DFT results

InGaZnO$_{4}$ in a low-density amorphous state at 5.24 g/cm³, O atom (neighbours Zn at 1.92 Å (which has 3 O), Zn at 1.94 Å (4 O), In at 2.08 Å (5 O); 2.77 Å from the defect) at interstitial H (charge -1; as H on metal; nearest metals Zn at 1.8 Å, In at 1.9 Å, In at 2.8 Å, Ga at 2.8 Å and In at 3.1 Å) by HSE06 on r2SCAN geometries (remark: such values missed their lab check; a learned potential made the glass; usually not the lowest form at this charge) → ¹⁷O QCC (C_Q) 3.86 MHz, EFG asymmetry parameter η 0.81